## Mg2Zr5O12 (#2)
r2SCAN+rVV10 results
maximum phonon frequency ω_max at the Gamma point (no NAC): 762 1/cm
position of the strongest Raman peak between 700 and 1400 cm⁻¹: 762 1/cm
Raman efficiency of the most intense line between 700 and 1400 cm⁻¹: 11.6 10⁻⁹ per cm and steradian
integrated intensity of the strongest Raman peak between 700 and 1400 cm⁻¹ relative to the whole spectrum: 2 %
total Raman scattering efficiency in the 700–1400 cm⁻¹ range (excluding LO modes): 18.6 10⁻⁹ per cm and steradian

## BaAg2GeS4 (#121)
r2SCAN+rVV10 results
maximum phonon frequency ω_max at the Gamma point (no NAC): 394 1/cm
position of the strongest IR band: 394 1/cm
strongest IR peak intensity normalized to the sum of all IR intensities: 31 %
IR intensity of the strongest mode: 647 km/mol per formula unit
volume-normalised total infrared band strength: 11.05 km/mol per Å³

## ZrVO4 (#13)
DFT (r2SCAN) results
maximum phonon frequency ω_max at the Gamma point (no NAC): 781 1/cm
strongest IR peak intensity normalized to the sum of all IR intensities: 17 %
IR intensity of the strongest mode: 1465 km/mol per formula unit
volume-normalised total infrared band strength: 138.13 km/mol per Å³

## RbDy2Cl7 (#62)
r2SCAN+rVV10 results
maximum phonon frequency ω_max at the Gamma point (no NAC): 280 1/cm
position of the strongest Raman peak between 120 and 400 cm⁻¹: 269 1/cm
Raman efficiency of the most intense line between 120 and 400 cm⁻¹: 59.2 10⁻⁹ per cm and steradian
integrated intensity of the strongest Raman peak between 120 and 400 cm⁻¹ relative to the whole spectrum: 35 %
total Raman scattering efficiency in the 120–400 cm⁻¹ range (excluding LO modes): 155.8 10⁻⁹ per cm and steradian

## HoSeF (#62)
rev-vdW-DF2 results
maximum phonon frequency ω_max at the Gamma point (no NAC): 466 1/cm

## In2Ti2O7 (C2/m)
DFT (r2SCAN) results
maximum phonon frequency ω_max at the Gamma point (no NAC): 881 1/cm
Raman efficiency of the most intense line between 120 and 400 cm⁻¹: 118.0 10⁻⁹ per cm and steradian
integrated intensity of the strongest Raman peak between 120 and 400 cm⁻¹ relative to the whole spectrum: 19 %
total Raman scattering efficiency in the 120–400 cm⁻¹ range (excluding LO modes): 433.1 10⁻⁹ per cm and steradian

## MgSbF5 (C2/c)
r2SCAN+rVV10 results
maximum phonon frequency ω_max at the Gamma point (no NAC): 560 1/cm
Raman efficiency of the most intense line between 120 and 400 cm⁻¹: 15.1 10⁻⁹ per cm and steradian
integrated intensity of the strongest Raman peak between 120 and 400 cm⁻¹ relative to the whole spectrum: 10 %
total Raman scattering efficiency in the 120–400 cm⁻¹ range (excluding LO modes): 52.3 10⁻⁹ per cm and steradian

## AcGaN (#166)
r2SCAN+rVV10 results
maximum phonon frequency ω_max at the Gamma point (no NAC): 475 1/cm